According to PBE+D3(BJ), tetragonal YOI in P4/nmm has a calculated energy band gap of 3.42 eV. According to LDA, a (110) slab of 3C-SiC (7.7 Å film, hydrogen-capped) (remark: doubtful: it includes the strain energy of another functional's geometry) has a surface energy γ relative to the bulk crystal and gas-phase H$_2$ of -0.182 J/m2. At the SevenNet-0 (machine-learned potential) level, orthorhombic Ag$_2$SnTe$_3$ in Imm2 shows a cell volume per atom of 34.7 Å^3/atom. At the PET-OMAD-S (machine-learned potential) level, a substitutional Ga impurity at the Sn site (Ga$_{Sn}$) (site 2 of 3) in monoclinic Sn$_3$Ge$_3$N$_8$ in Pm (1 in 6) shows a substitutional energy of -0.56 eV.